[HSE06 (VASP, on a learned potential's structure, mesh: 2)] Si(110)/SiO2 interfacial S hopping (path Ge–Si¹⁺–O, Ge replacing Si⁰, model C, entry 45, r(Si–Si) = 2.39 Å, θ(Si–O–Si) = 141°): form. energy w.r.t. the atom in c-Si = -0.58 eV
[ωB97M-V (PySCF)] oxidative addition of the H3Si–SnH3 bond to B(OH): ΔE‡_ins = 56.41 kJ mol⁻¹
[r²SCAN (VASP)] adsorbed oxygen on a single-layer Pt skin on Pd(111) (slab strained by +4%): oxygen adsorption energy (θ = 1/4 ML) = -1.74 eV, oxygen adsorption energy for the coverage step from 1/4 to 1/2 ML = -1.13 eV, differential E_ad of O (θ from 1/2 to 1 ML) = -0.15 eV
[MP2 (Psi4)] oxidative addition of the H3Si–SiH2Cl bond to BCl: ΔE‡_ins = 13.40 kJ mol⁻¹, reaction energy E_rxn = -234.48 kJ mol⁻¹, singlet–triplet splitting of the attacking species = 217.95 kJ mol⁻¹
[LDA (CP2K, on a learned potential's structure, mesh ang: 28, transmission mesh ang: 130)] Rh Σ9(221) GB co-doped interstitially with B at position 1, O at position 2 and S at position 3: GB resistance-area product (RA) = 0.888 fΩ m²
[HSE06 (VASP, unrelaxed, k points: 2)] As_Si at the a-Co0.50Si0.50/Si contact (plane 4, site 1, 4 Si neighbours, sample 1): impurity segregation energy from the bulk = -0.79 eV, n-SBH change = -0.690 eV
[r²SCAN (our DFT code, on a learned potential's structure)] a Σ17(530) grain boundary in Mo with S in hole 1 and C in hole 3: GB resistance-area product (RA) = 1.358 fΩ m²
[DFT-r2SCAN] Σ3(112) Ir GB with F inserted in cavity 1: grain-boundary free volume = 0.795 Å, GB resistance-area product (RA) = 0.697 fΩ m²
[LDA (VASP, on a learned potential's structure, mesh ang: 32)] (10-12) grain boundary in Ru with interstitial O at site 1: ΔE_seg per defect = -2.14 eV, grain-boundary energy γ_GB = -0.94 J m-2
[r²SCAN (VASP, unrelaxed, cutoff ev: 450, datasets: semicore, k points: 2)] Ga_Si in the film at the a-Ti0.50Si0.50/Si interface (sample 2, site 5, neighbors: 6 Ti, 3 Si): impurity segregation energy from the bulk = -0.25 eV, n-SBH change = 0.013 eV
[kinetic Monte Carlo on BEEF-vdW (Quantum ESPRESSO)] oxygen adlayer formed by exposing Ni(111) to 100 langmuirs of O2 at 250 K: O coverage = 0.25 ML
[DFT-r2SCAN] Sn_Si at the a-Mo0.33Si0.67/Si contact (plane 3, site 2, 4 Si neighbours, sample 2): dopant-induced volume change = 6.62 Å³, residual energy E_res after removing the dopant = 6e-05 eV, unsigned residual change in volume following dopant removal = 0.30 Å³
[DFT-r2SCAN] a (20-23) grain boundary in Ru with its roomy atom taken out: grain-boundary free volume = 0.548 Å, GB resistance-area product (RA) = 0.697 fΩ m²
[r²SCAN (our DFT code, on VASP's structure)] As for Si in plane 3 (site 1, with 4 Si as neighbours) at a contact of amorphous Mo0.33Si0.67 on Si, sample 1: impurity segregation energy from the bulk = -0.46 eV, n-SBH change = -0.434 eV
[LDA (CP2K, on a learned potential's structure, grid ry: 600, mesh ang: 28, transmission mesh ang: 130)] ruthenium (11-21) grain boundary containing interstitial sulfur (site 1) and interstitial oxygen (site 3): GB resistance-area product (RA) = 0.982 fΩ m²
[r²SCAN (VASP, on a learned potential's structure, cutoff ev: 450, mesh ang: 32)] Cu Σ5(210) GB with interstitial C (site 1) in a 2× supercell: ΔE_seg per defect = -0.88 eV, grain-boundary energy γ_GB = 0.52 J m-2
[kinetic Monte Carlo on r²SCAN (VASP)] O/Pt(1 ML)/Ir(111) (1 L O2 dosed at 450 K): O coverage = 0.00 ML
[kinetic Monte Carlo on the mean of r²SCAN and BEEF-vdW] oxygen adlayer formed by exposing V(110) to 300 langmuirs of O2 at 250 K (remark: a bulk oxide is more stable): O coverage = 1 ML
[DFT-r2SCAN] Σ3(111) GB in Mo with interstitial O at site 3 in a 2× supercell: grain-boundary free volume = 0.480 Å, GB resistance-area product (RA) = 0.936 fΩ m²
[the mean of r²SCAN and BEEF-vdW] oxygen on a monolayer of Re on Os on Re(0001) at +1% strain: oxygen adsorption energy (θ = 1/4 ML) = -3.62 eV, energy of interchanging the first and second layers of the O-covered surface = 0.34 eV atom⁻¹
[CCSD(T) at the basis limit] oxidative addition of the H3Ge–OCH3 bond to AlH: ΔE‡_ins = -40.27 kJ mol⁻¹, reaction energy E_rxn = -256.47 kJ mol⁻¹
[r²SCAN (VASP)] O2 on a clean Pt monolayer on Ru(0001): O2 dissociation energy barrier ΔE‡ = 0.65 eV, reaction energy for dissociative O2 adsorption = -0.81 eV, Φ before O2 adsorption = 5.47 eV
[DFT-r2SCAN] P substituting for Si in atomic layer 2 of the interface between amorphous Zr0.50Si0.50 and Si (site 2, coordinated by 1 Zr and 4 Si, sample 2): dopant-induced volume change = -3.03 Å³, residual energy E_res after removing the dopant = 0.00077 eV, unsigned residual change in volume following dopant removal = 0.032 Å³
[DFT-HSE06] O hop across the O-Si⁴⁺-O unit at site 80 (Si-O-Si bridges of 138° and 171°) in model A of amorphous SiO2: form. energy w.r.t. the atom in c-Si = 4.50 eV
[HSE06 (VASP, on a learned potential's structure, coarse mesh)] Σ5(210) Ir tilt boundary decorated with S at the open substitutional site: ΔE_seg per defect = -2.38 eV
[r²SCAN (VASP, four layers)] oxygen adsorbed on a single atomic layer of ruthenium on iridium (111): oxygen adsorption energy (θ = 1/4 ML) = -3.06 eV
[kinetic Monte Carlo on BEEF-vdW (Quantum ESPRESSO)] O/Rh(1 ML)/Ir(111) (1000 L O2 dosed at 250 K): O coverage = 0.51 ML
[r²SCAN (our DFT code, on a learned potential's structure, transmission mesh ang: 130)] a (11-21) grain boundary in Ru with C in hole 1: GB resistance-area product (RA) = 0.647 fΩ m²
[DFT-r2SCAN] P for Ge in the film (site 1, with 3 Ti and 2 Si as neighbours) at a contact of amorphous Ti0.62(Si,Ge)0.38 on Si0.5Ge0.5, sample 1: dopant-induced volume change = -1.08 Å³, residual energy E_res after removing the dopant = 0.00030 eV, unsigned residual change in volume following dopant removal = 0.17 Å³
[BEEF-vdW (Quantum ESPRESSO, free layers: 2, k points: 12, layers: 4)] O-covered Os(0001) under a strain of +5%: differential E_ad of O (θ from 1/2 to 1 ML) = -1.81 eV
[MP2 (PySCF, basis: jun-cc-pV(Q+d)Z)] insertion of AlF into the H3Si–F bond: reaction energy E_rxn = -119.64 kJ mol⁻¹
[LDA (CP2K, on a learned potential's structure)] a Σ3(111) grain boundary in Rh with Cl for its roomy atom and Cl for its tight atom, in a 3-fold cell: GB resistance-area product (RA) = 1.297 fΩ m²